Compound & System & Theory & Remark & Segregation energy relative to a substitutional site in bulk Si (negative = favorable segregation) [eV] \\
\hline
As substituting for Si at the Σ5 (210)[001] symmetric tilt grain boundary in diamond-cubic Si & substituting for Si 1.9 Å from the boundary plane, charge +1, one solute atom per 0.99 nm² & r2SCAN & not checked against measurements; no finite-size charge correction & -0.02 \\